1. ordered CdSe0.625Te0.375 in Pm, substitutional phosphorus impurity at the selenium site (site 1 of 5), on 1 of 10 sublattice sites: DFT (r2SCAN) substitutional energy 2.15 eV
2. Ca2CuO3 in Immm: HSEsol mean density of states in a window of roughly ±0.4 eV centred on E_F 0.097 states/eV per atom
3. MgRh2Ta in I4/mmm: DFT (r2SCAN) a-axis length 4.251 Å, unit-cell edge length c 6.732 Å
4. LaY2Sc3O9 in Cm: mBJ conduction-band effective mass 1.43 m_e
5. pyrite-type N2Pd, substitutional aluminum impurity at the palladium site, on 1 of 16 sublattice sites: MS0 (remark: doubtful: it includes the strain energy of another functional's geometry) substitutional energy -2.74 eV
6. ordered CdS0.4Te0.6 in Imm2, (100) surface plane, 6.6 Å thick: DFT (PBEsol) electron affinity 3.90 eV
7. Ca2CoNiO2 in I-42m: MACE-MPA-0 (machine-learned potential) polycrystalline shear wave velocity 2.982 km s⁻¹, θ_D from elastic constants 393.9 K
8. Hf15B3C2N10 in Cm, far pair: hybrid DFT (HSE06) (remark: doubtful: it includes the strain energy of another functional's geometry) pair interaction energy E_int (negative values indicate attraction) 0.034 eV
9. CHf4N5Zr2 in C2/m, substitutional phosphorus impurity at the nitrogen site (site 2 of 3), on 1 of 15 sublattice sites: DFT (LDA) (remark: doubtful: it includes the strain energy of another functional's geometry) substitutional energy 4.35 eV
10. NiAs-type AlP in P63/mmc, (10-10) surface, 18.6 Å film: MGGAC electron work function 6.34 eV
11. CoTi2S4 in C2/m, (100) surface, 11.0 Å film: DFT (PBEsol) average nearest-neighbor distance 2.257 Å, z_max − z_min of the slab's atomic positions 10.12 Å, min. internuclear distance 2.204 Å
12. IrRhRuZr in Pmmm: DFT (r2SCAN) crystal density 13.19 g/cm^3, average nearest-neighbor distance 2.774 Å, mean interatomic distance between iridium and its 12 nearest neighbouring atoms 2.789 Å, mean interatomic distance between rhodium and its 12 nearest neighbouring atoms 2.789 Å
13. Cu4La3Pt2 in C2/m, (110) surface plane, 7.9 Å thick: DFT (PBEsol) electron work function 3.32 eV
14. NbW3S8 in Pm, sheet, 1 layer: rev-vdW-DF2 mean density of states in a window of roughly ±0.2 eV centred on E_F 0.280 states/eV per atom
15. Ga2O7Si2 in P21/c: hybrid DFT (HSE06) a-axis length 4.745 Å, b 9.422 Å, unit-cell edge length c 5.560 Å, crystal density 4.209 g/cm^3, average nearest-neighbor distance 1.654 Å, angle β between the conventional lattice vectors a and c 102.5 deg
16. Ga3Al4As7 in R3, neutral As vacancy (site 2 of 3), 28-atom cell, from the pure elements: DFT (r2SCAN) defect formation enthalpy ΔH_f 4.32 eV
17. Cu2Pd7 in P-31m, neutral palladium vacancy (next to 6 Cu and 6 Pd), 27-atom host supercell, Pd-rich regime: DFT (PBEsol) defect formation enthalpy ΔH_f 1.52 eV
18. CuLi5O4 in C2/m, (100) surface plane, 4.5 Å thick: PBEsol+DMFT maximum PM-phase persistent d-shell moment 0.023 μB, max. d-shell μ_inst 0.787 μB
19. Ba3Ni2O6Zn in C2: DFT (r2SCAN) net spin moment 0.33 μ_B/atom
20. Al6P5Sb in C2, (100) surface plane, 11.8 Å thick: r2SCAN+D3(BJ) calculated bandgap 1.17 eV
21. BeHg3Te6Zn2 in Cm, substitutional chlorine impurity at the tellurium site (next to 1 Hg and 3 Zn), on 1 of 18 sublattice sites: DFT (r2SCAN) a-axis length 16.33 Å, b 4.405 Å, unit-cell edge length c 10.67 Å, doped-site bond distance d_avg, averaged over the 4 nearest neighbours 2.840 Å, relative change in volume per atom 0.427 %
22. Mg2O4Si in P-3m1: DFT (LDA) calculated largest spacing between adjacent energy levels near the Fermi level 4.757 eV, calculated occupied-unoccupied gap 4.757 eV [experimental value: Mg2O4Si (forsterite, olivine, Pnma): band gap 8.8 eV (approximate)]
23. NiSi in Pmmn, substitutional iron impurity at the nickel site, on 1 of 16 sublattice sites: r2SCAN+rVV10 (remark: doubtful: it includes the strain energy of another functional's geometry) substitutional energy 0.47 eV
24. ordered CdS0.4Se0.6 in R3m: HISS calculated E_g (direct) 1.919 eV
25. Ga3AlSe4 in P63mc, neutral Se vacancy (site 3 of 4), 48-atom cell, from the pure elements: r2SCAN+D3(BJ) defect formation enthalpy ΔH_f 3.27 eV
26. AlCoIn2Ir2Ti3 in Amm2: DFT (LDA) calculated bandgap 0.00 eV
27. CoNi2Zn in I4/mmm, (100) surface plane, 3.5 Å thick: MACE-MPA-0 (machine-learned potential) surface energy σ 1.76 J m-2
28. GeLaPPd in P4/nmm: DFT (r2SCAN) formation enthalpy -1.08 eV/atom
29. BiBrSe in P3m1, free-standing 2D crystal, 2-layer stack: HLE17 harmonic average of the effective mass of holes over crystal directions 1.536 m_e
30. CuHfSi4Zr in Cmcm: DFT (PBEsol) θ_D from elastic constants 512.8 K
31. Ti13Co2 in P-1, neutral Ti vacancy (site 2 of 7), 30-atom cell: DFT (r2SCAN) average displacement of first-nearest-neighbor atoms away from the defect site -0.274 Å, largest displacement magnitude among host-lattice atoms 1.710 Å
32. LiPo2Y in R-3m, neutral lithium vacancy, vs. pure elements, 28 atoms/cell: hybrid DFT (HSE06) (remark: doubtful: it includes the strain energy of another functional's geometry) defect formation enthalpy ΔH_f 2.15 eV